r2SCAN+rVV10 gives Li5Pt4Bi4 (P-43m) a density of 10.73 g/cc, an energy relative to the most stable decomposition products of 20 meV/atom, an energy of cohesion of 3.76 eV atom⁻¹ and a N(EF) of 0.46 per eV per atom. r2SCAN+U gives rhombohedral MgCrF6 (#148) a density of 3.29 g/cc and an energy relative to the most stable decomposition products of -42 meV/atom. Measurements on PbSeO3 (P21/m) find a density of 7 g/cm³ (monoclinic, 298 K). r2SCAN+rVV10 gives monoclinic lead(II) selenite (#11) a density of 7.14 g/cc, an energy relative to the most stable decomposition products of -63 meV/atom and an energy of cohesion of 4.03 eV atom⁻¹. DFT (r2SCAN) gives hexagonal Lu3Si5 (#189) a density of 7.64 g/cc, an energy relative to the most stable decomposition products of 3 meV/atom, an energy of cohesion of 5.18 eV atom⁻¹ and a N(EF) of 0.33 per eV per atom. In the lab, K0.5Na0.5NbO3 (alloy, Amm2) shows a density of 4.46 g/cm³ (hot-pressed, dense ceramic). DFT (r2SCAN) predicts that monoclinic sodium potassium niobate (#8) has a density of 4.49 g/cc and an energy of cohesion of 5.93 eV atom⁻¹. DFT (r2SCAN) gives orthorhombic Li2PtH2 (#71) a density of 7.12 g/cc, an energy relative to the most stable decomposition products of -29 meV/atom, an energy of cohesion of 3.25 eV atom⁻¹ and a N(EF) of 0.07 per eV per atom. DFT (r2SCAN) gives trigonal SrCd2Sb2 (#164) a density of 6.00 g/cc, an energy relative to the most stable decomposition products of -66 meV/atom and an energy of cohesion of 2.46 eV atom⁻¹. rev-vdW-DF2 predicts that triclinic Cs4HgTeF4 (#2) has a density of 5.19 g/cc and an energy relative to the most stable decomposition products of 92 meV/atom. r2SCAN+D4 gives cubic AcHO (#216) a density of 8.00 g/cc and an energy relative to the most stable decomposition products of 10 meV/atom. BEEF-vdW gives hexagonal AgBa2PF2 (#194) a density of 5.19 g/cc. DFT (r2SCAN) predicts that rhombohedral Li3IrGe (#160) has a density of 6.85 g/cc, an energy relative to the most stable decomposition products of -4 meV/atom, an energy of cohesion of 3.55 eV atom⁻¹ and a N(EF) of 0.32 per eV per atom. DFT (r2SCAN) gives orthorhombic Ba4Pd3Si5 (#25) a density of 5.46 g/cc, an energy relative to the most stable decomposition products of 175 meV/atom, an energy of cohesion of 4.20 eV atom⁻¹ and a N(EF) of 0.69 per eV per atom. r2SCAN+rVV10 predicts that monoclinic AgBi2Se3Cl (#11) has a density of 7.45 g/cc, an energy relative to the most stable decomposition products of -4 meV/atom and an energy of cohesion of 3.07 eV atom⁻¹. DFT (r2SCAN) gives cubic LiSc3O (#221) a density of 2.98 g/cc, an energy relative to the most stable decomposition products of 148 meV/atom, an energy of cohesion of 4.45 eV atom⁻¹ and a N(EF) of 0.95 per eV per atom. DFT (r2SCAN) gives tetragonal barium calcium tungsten oxide (#87) a density of 6.66 g/cc, an energy relative to the most stable decomposition products of -69 meV/atom and an energy of cohesion of 6.19 eV atom⁻¹. r2SCAN+rVV10 gives orthorhombic rubidium metaarsenite (#57) a density of 4.20 g/cc, an energy relative to the most stable decomposition products of -46 meV/atom and an energy of cohesion of 4.08 eV atom⁻¹. DFT (r2SCAN) gives Mg2Ga2Al (Fdd2) a density of 3.76 g/cc, an energy of cohesion of 2.61 eV atom⁻¹ and a N(EF) of 0.273 per eV per atom. DFT (r2SCAN) predicts that monoclinic TaO(AsO4) (#14) has a density of 5.31 g/cc, an energy relative to the most stable decomposition products of -58 meV/atom and an energy of cohesion of 5.80 eV atom⁻¹. As measured, Rh3Pb2S2 (R-3m) has a density of 9.85 g/cm³ (rhodplumsite). DFT (r2SCAN) predicts that rhodplumsite (Rh3Pb2S2) has a density of 9.82 g/cc, an energy relative to the most stable decomposition products of -57 meV/atom, an energy of cohesion of 4.45 eV atom⁻¹ and a N(EF) of 0.50 per eV per atom. r2SCAN+rVV10 gives orthorhombic Cs2GeI2Br2 (#42) a density of 4.28 g/cc, an energy relative to the most stable decomposition products of -8 meV/atom and an energy of cohesion of 2.98 eV atom⁻¹. DFT (r2SCAN) gives hexagonal TiCrC2 (#194) a density of 5.68 g/cc, an energy relative to the most stable decomposition products of 61 meV/atom, an energy of cohesion of 6.28 eV atom⁻¹ and a N(EF) of 0.08 per eV per atom. r2SCAN+rVV10 predicts that tetragonal KScOF2 (#123) has a density of 3.28 g/cc, an energy relative to the most stable decomposition products of 104 meV/atom and an energy of cohesion of 5.55 eV atom⁻¹. DFT (r2SCAN) predicts that rhombohedral Ra2BaPt2 (#166) has a density of 7.59 g/cc, an energy of cohesion of 3.96 eV atom⁻¹ and a N(EF) of 0.332 per eV per atom. DFT (r2SCAN) predicts that cubic TaOs2Zn (#225) has a density of 17.56 g/cc, an energy of cohesion of 6.56 eV atom⁻¹ and a N(EF) of 0.665 per eV per atom. r2SCAN+D4 gives rhombohedral LiAgV2O6 (#146) a density of 4.97 g/cc. r2SCAN+rVV10 predicts that Ca2Pd2Cd (Immm) has a density of 6.04 g/cc, an energy relative to the most stable decomposition products of -23 meV/atom, an energy of cohesion of 3.58 eV atom⁻¹ and a N(EF) of 0.40 per eV per atom. DFT (r2SCAN) predicts that rhombohedral BiZnO3 (#148) (treated as non-magnetic) has a density of 7.76 g/cc and an energy of cohesion of 3.71 eV atom⁻¹. DFT (r2SCAN) gives rhombohedral Zr14OsSb (#166) a density of 7.40 g/cc, an energy of cohesion of 5.73 eV atom⁻¹ and a N(EF) of 1.026 per eV per atom. DFT (r2SCAN) gives rhombohedral LuCuO2 (#166) a density of 7.76 g/cc, an energy relative to the most stable decomposition products of 31 meV/atom and an energy of cohesion of 6.05 eV atom⁻¹. Experimentally, RhTe2 (pyrite, Pa-3) has a density of 8.84 g/cm³ (polycrystal). DFT (r2SCAN) predicts that cubic rhodium ditelluride (#225) has a density of 8.28 g/cc, an energy relative to the most stable decomposition products of 353 meV/atom, an energy of cohesion of 3.44 eV atom⁻¹ and a N(EF) of 0.36 per eV per atom. Experiment gives Pd3Pb2S2 (laflammeite, monoclinic) a density of 9.41 g/cm³ (natural mineral, calculated from X-ray cell). r2SCAN+rVV10 gives shandite-type Pd3Pb2S2 a density of 9.30 g/cc, an energy relative to the most stable decomposition products of 7 meV/atom, an energy of cohesion of 4.15 eV atom⁻¹ and a N(EF) of 0.29 per eV per atom. r2SCAN+rVV10 predicts that hexagonal BaPtBi (#194) has a density of 9.71 g/cc, an energy relative to the most stable decomposition products of 22 meV/atom, an energy of cohesion of 4.48 eV atom⁻¹ and a N(EF) of 0.83 per eV per atom.